Within r²SCAN, La4Sn5Si2 (space group P2/m) is found to have a bulk modulus of 62 GPa.
Mn2AgAu9 (space group P4/mmm) was studied in r²SCAN, where its nearest neighbours (Mn–Au) equals 2.86 Å, its nearest neighbours (Au–Au) equals 2.88 Å and its nearest neighbours (Ag–Au) equals 2.90 Å.
InSbS (space group Cm) was studied in r²SCAN+rVV10 shifted to the HSE06 gap, where its refractive index at long wavelengths equals 3.22, its electronic permittivity equals 10.4, its refractive index at 589 nm equals 3.97, its birefringence at long wavelengths equals 0.282, its birefringence at 589 nm equals 0.629 and its onset of direct absorption at 1 per μm equals 1.65 eV.
Within r²SCAN+rVV10, Rb2CdBr3Cl (space group Immm) is found to have an electron mass (along b) of 0.37 m_e, an electron mass (along a) of 0.41 m_e and an electron mass (along c) of 0.77 m_e.
Within r²SCAN, Ba2Ga3Sn (space group Fmmm) is found to have a shear modulus of 33.9 GPa, a Young's modulus of 80.0 GPa, a Poisson ratio of 0.18, a density of 5.48 g/cm³, a hydrostatic bulk modulus of 41.2 GPa and a universal anisotropy index of 0.21.
Within r²SCAN+rVV10, CdAl2Te3Se (space group P1) is found to have a mean Bader basin volume (Cd) of 23.3 Å³, a mean Bader basin volume (Al) of 7.9 Å³, a mean Bader basin volume (Te) of 45.5 Å³ and a mean Bader basin volume (Se) of 38.4 Å³.
C6H8I4N4Pb (space group C2/c) was studied in r²SCAN+SOC, where its valence spin splitting equals 0.00 meV, its valence spin splitting coefficient α equals 0.00 eV Å, its conduction spin splitting equals 0.00 meV and its conduction spin splitting coefficient α equals 0.00 eV Å.
PtAu2 (space group P-3m1) was studied in r²SCAN, where its permittivity at 633 nm (ε1) equals -12 and its permittivity at 633 nm (ε2) equals 16.
TaPd2Te3 (space group P21/m) was studied in r²SCAN+rVV10, where its interband ε2 (3 eV) equals 13 and its interband ε2 (5 eV) equals 8.1.
FeCo5Ni2 (space group I4/mmm) was studied in r²SCAN (remark: metallic, and in good metals electrons carry most of the heat), where its bulk over shear modulus equals 2.95, its longitudinal sound speed equals 5.78 km/s, its transverse sound speed equals 2.79 km/s, its mean sound speed equals 3.14 km/s, its Debye temperature equals 422 K and its minimum lattice thermal conductivity equals 1.3 W/(m K).
Hf2ZrCoIr2Al3 (space group Amm2) was studied in r²SCAN, where its magnetisation equals 0.062 T and its spin polarisation at Fermi level equals 5 %.
MoB (space group I41/amd) was studied in r²SCAN, where its unscreened plasma energy of free electrons equals 5.55 eV, its least unscreened plasma energy over polarisations equals 4.78 eV, its plasmonic quality −ε1/ε2 at 633 nm equals 0.28, its sunlight absorbed by an opaque piece equals 35 %, its daylight through a 10 nm film equals 18 % and its width of hyperbolic range equals 0.00 eV.
Zr2SbSe6 (space group C2/m) was studied in r²SCAN+rVV10, where its interband ε2 (3 eV) equals 7.9 and its interband ε2 (5 eV) equals 14.
Within r²SCAN, Hf2MnPd9 (space group P4/mmm) is found to have a plasma frequency of 3.81 eV, a rms Fermi velocity of 5.38 ×10⁵ m/s, a resistivity times mean free path of 21.1 ×10⁻¹⁶ Ω m², a lowest plasma frequency of 2.77 eV, a highest plasma frequency of 4.23 eV and a resistivity times mean free path along best axis of 17.6 ×10⁻¹⁶ Ω m².
Tb2CuGe4O12 (space group P-1) was studied in r²SCAN+U, where its electrons per atom (filled shells, Tb 5d) equals 1.1, its band centre from the valence band top (filled shells, Tb 5d) equals -2.82 eV, its electrons per atom (filled shells, Cu 3d) equals 9.2, its band centre from the valence band top (filled shells, Cu 3d) equals -3.02 eV, its electrons per atom (filled shells, Ge 4s) equals 0.5 and its band centre from the valence band top (filled shells, Ge 4s) equals -7.40 eV.
TaVGaC (space group P63mc) was studied in r²SCAN, where its quadrupole coupling size (V) equals 0.486 MHz, its highest NQR line (V) equals 0.104 MHz, its field gradient Vzz (Ga) equals -12.8 ×10²¹ V/m², its field gradient's asymmetry (Ga) equals 0.00, its quadrupole coupling size (Ga) equals 53.0 MHz and its highest NQR line (Ga) equals 26.5 MHz.
Within r²SCAN, CaNiGe (space group I4_1md) is found to have a states at the Fermi level of 0.51 per eV per atom.
Within r²SCAN, BaPt2Ga (space group P63/mmc) is found to have an absorption of a small sphere in water (400 to 700 nm) of 24 μm²/μm³ and an absorption of a small sphere in water (700 to 1350 nm) of 4.5 μm²/μm³.
Ca2Pt4ZnSn3 (space group P-4m2) was studied in r²SCAN, where its quadrupole coupling size (Zn) equals 1.55 MHz and its highest NQR line (Zn) equals 0.464 MHz.
Within r²SCAN+U, Na3TiP3O9N (space group P1) is found to have an electron mass (at 12° from [110]) of 34 m_e and an electron mass (at 12° from [1−10]) of 35 m_e.
Within r²SCAN+rVV10, In2Zr3Te6 (space group C2/m) is found to have a states at the Fermi level of 0.45 per eV per atom.
TiTa3W4 (space group Immm) was studied in r²SCAN, where its mean interband ε2 from 800 to 2500 nm equals 33.
Zr3NbC2N2 (space group R-3m) was studied in r²SCAN, where its electrons per atom (filled shells, Zr 4d) equals 2.5, its band centre from the Fermi level (filled shells, Zr 4d) equals -4.26 eV, its electrons per atom (filled shells, Nb 4d) equals 3.8, its band centre from the Fermi level (filled shells, Nb 4d) equals -4.20 eV, its electrons per atom (filled shells, C 2p) equals 3.3 and its band centre from the Fermi level (filled shells, C 2p) equals -3.92 eV.
Y5Zn4Ga (space group P4/mmm) was studied in r²SCAN, where its elastic constant (C11) equals 104 GPa, its elastic constant (C12) equals 45.8 GPa, its elastic constant (C13) equals 49.2 GPa, its elastic constant (C33) equals 104 GPa, its elastic constant (C44) equals 53.3 GPa and its elastic constant (C66) equals 51.2 GPa.